Simulation summary

one-shot HSE06 on r²SCAN+rVV10 orbitals and geometries run on a free-standing (111) film of 6 cation layers cut from polar orthorhombic (Pca21) Hf0.5Zr0.5O2, polar axis c, Hf and Zr in alternate planes, with 1 × (OH⁻ added on the positive face and H⁺ added on the negative face), doped with 1 Sr for Hf and 1 O vacancy per 45 Å² cell, dopants in the outermost cation layer at the polarization's negative face (remark: the same calculation in r2SCAN+rVV10 missed its lab check; includes a lasting rearrangement of the host; the doped film is only metastable with the dopants in the middle; includes a rearrangement of a face with the dopants in the middle) finished: segregation energy from the film center, negative if favorable = -2.402 eV per Sr